Calculated properties

Formula & Case & Functional & Remark & log10 of the equilibrium fractional coverage by the intact molecule at 250 °C, ignoring reactions \\
\hline
bare W(110) & dicarbonyl(cyclopentadienyl)(ethyl)ruthenium adsorbed, 1.13 nm² cell, gas at 10 Pa & transition-state theory on r2SCAN+rVV10 & - & 0.0 \\
clean Ru(0001) & (benzene)(1,3-cyclohexadiene)ruthenium adsorbed on a full inhibitor layer of aniline (bound by aniline → C6H6N* + ½ H2; 1.9 per nm²), less one molecule per cell,, lateral cell area 1.57 nm², under 10 Pa of gas & transition-state theory on r2SCAN+rVV10 & not checked against measurements; with estimated vibrations & 0.0 \\
a-SiO2 with a surface OH coverage of 4.1 per nm² & CF3COOH adsorbed, lateral cell area 1.45 nm², under 10 Pa of gas & transition-state theory on ωB97M-V//r2SCAN+rVV10 & not checked against measurements; one patch of a glass that a learned potential made; the slab has a lower form & -5.0 \\
amorphous Si3N4 with surface densities of 4.3 NH2 and 4.3 NH per nm² & tricarbonyl(2,3-dimethylbutadiene)ruthenium adsorbed, lateral cell area 1.16 nm², under 10 Pa of gas & transition-state theory on HSE06-D3(BJ)//r2SCAN+rVV10 & not checked against measurements; one patch of a glass that a learned potential made; the slab has a lower form & -6.3 \\
clean, unfunctionalized surface of amorphous Al2O3 & methoxo(methyl)bis(methylcyclopentadienyl)hafnium adsorbed, lateral cell area 1.11 nm², under 10 Pa of gas & transition-state theory on optB88-vdW//r2SCAN+rVV10 & not checked against measurements; one patch of a glass that a learned potential made; the adsorbed molecule has a nearly broken bond & 0.0 \\
bare TiN(100) slab & bis(ethylcyclopentadienyl)ruthenium adsorbed on a full inhibitor layer of acetylacetone (enol) (bound by Hacac → C5H7O2* + ½ H2; 3.4 per nm²), less one molecule per cell,, lateral cell area 1.78 nm², under 10 Pa of gas & transition-state theory on rev-vdW-DF2//r2SCAN+rVV10 & not checked against measurements; its electronic state is in doubt; with estimated vibrations & -10.0 \\
a-TiO2 with a surface OH coverage of 4.1 per nm² & HfCl4 adsorbed on a full inhibitor layer of bis(dimethylamino)dimethylsilane (bound by SiMe2(NMe2)2 + H* → SiC4H12N* + C2H7N; 2.0 per nm²), less one molecule per cell,, lateral cell area 1.46 nm², under 10 Pa of gas & transition-state theory on r2SCAN+rVV10 & not checked against measurements; one patch of a glass that a learned potential made; with estimated vibrations & 0.0 \\
clean Cu(111) & HfI4 adsorbed on a full inhibitor layer of acetic acid (bound by AcOH → C2H3O2* + ½ H2; 6.7 per nm²), less one molecule per cell,, lateral cell area 1.48 nm², under 10 Pa of gas & transition-state theory on r2SCAN+rVV10 & not checked against measurements; with estimated vibrations & -7.9 \\